Task: estimate the DFT (LDA) result for GeSi7 in R3m (on the lattice of SnSi7).
Answer: calculated VBM–CBM gap 0.50 eV

Q: What does hybrid DFT (HSE06) give for Ru2LaGe2 in I4/mmm (at the lattice parameters of LaCo2Ge2)?
A: The calculated VBM–CBM gap is 0.00 eV.

Task: estimate the hybrid DFT (HSE06) result for CaSr2BaTe4 in P2/m ((100) biaxial strain, ε∥ = +1%, ε⊥ = 0).
Answer: calculated VBM–CBM gap 2.41 eV

Q: What does rev-vdW-DF2 give for Co4Fe3Ge in P4/mmm (at p = 2 GPa)?
A: The calculated VBM–CBM gap is 0.00 eV.